Calculated properties

GGA-PBEsol gives TiSi (space group Cmmm) (+1% biaxial strain in the (010) plane) a DOS within ~0.2 eV of E$_{F}$ of 0.528 states/eV per atom, a mean Fermi velocity ⟨v$_{F}$⟩ of 4.512 10⁵ m/s, a strain energy E$_{s}$ of 1.526 meV atom⁻¹ and an average in-plane stress (tensile positive) of 2.054 GPa. GGA-PBE gives Re$_{3}$Fe$_{3}$Pt$_{2}$ (space group #38) (-3% strain applied along the [001] axis) a DOS within ~0.2 eV of E$_{F}$ of 0.780 states/eV per atom, a near-E$_{F}$ spin polarization of 29.69 % and a maximum local spin moment of 1.986 μ_B. LDA predicts that CuGeO2 (space group Cmc21) has a DOS within ~0.2 eV of E$_{F}$ of 0.318 states/eV per atom. GGA-PBE gives FeCoGa$_{2}$ (space group #123) (uniaxially strained by -3.6% along [110], zero transverse strain) a DOS within ~0.2 eV of E$_{F}$ of 0.703 states/eV per atom, a mean Fermi velocity ⟨v$_{F}$⟩ of 2.766 10⁵ m/s, a near-E$_{F}$ spin polarization of -54.02 % and a maximum local spin moment of 0.529 μ_B. LDA predicts that Ti$_{4}$Si$_{3}$Ge (space group #65) has a DOS within ~0.2 eV of E$_{F}$ of 0.569 states/eV per atom. GGA-PBE predicts that Mg$_{3}$In$_{3}$Si$_{2}$ (space group #6) has a DOS within ~0.2 eV of E$_{F}$ of 0.373 states/eV per atom. LDA predicts that an isolated sheet of WVTe$_{4}$ has a DOS within ~0.2 eV of E$_{F}$ of 0.482 states/eV per atom. GGA-PBE gives In2O (space group Pn-3m) a DOS within ~0.2 eV of E$_{F}$ of 0.581 states/eV per atom, an elastic stiffness coefficient c$_{11}$ of 56.83 GPa, an elastic stiffness coefficient c$_{12}$ of 37.89 GPa and an elastic stiffness coefficient c$_{44}$ of -9.32 GPa. GGA-PBE predicts that LiTlSnSb$_{2}$ (space group #115) has a DOS within ~0.2 eV of E$_{F}$ of 0.299 states/eV per atom. r²SCAN gives Hg$_{3}$SnSe$_{2}$Te$_{2}$ (space group #47) a DOS within ~0.2 eV of E$_{F}$ of 0.270 states/eV per atom. PBE+D4 predicts that SrZn2Ag (space group P4/mmm) has a DOS within ~0.2 eV of E$_{F}$ of 0.531 states/eV per atom and a mean Fermi velocity ⟨v$_{F}$⟩ of 5.156 10⁵ m/s. GGA-PBEsol predicts that Fe$_{5}$Ni (space group #65) (+0.5% strain applied along the [100] axis) has a DOS within ~0.2 eV of E$_{F}$ of 1.045 states/eV per atom, a near-E$_{F}$ spin polarization of 14.02 %, a maximum local spin moment of 2.341 μ_B, a strain energy E$_{s}$ of 0.130 meV atom⁻¹ and a uniaxial stress σ (positive in tension) of 0.570 GPa. LDA (VWN) predicts that beta-strontium disilicide (-0.75% (001) biaxial strain) has a DOS within ~0.2 eV of E$_{F}$ of 0.274 states/eV per atom. WC predicts that Zr$_{2}$V$_{2}$GeSi (space group #99) has a DOS within ~0.2 eV of E$_{F}$ of 0.490 states/eV per atom. GGA-PBEsol gives rock salt hafnium mononitride a DOS within ~0.2 eV of E$_{F}$ of 0.315 states/eV per atom and a mean Fermi velocity ⟨v$_{F}$⟩ of 10.61 10⁵ m/s. WC gives HfNb$_{2}$CN$_{2}$ (space group #164) a DOS within ~0.2 eV of E$_{F}$ of 0.361 states/eV per atom.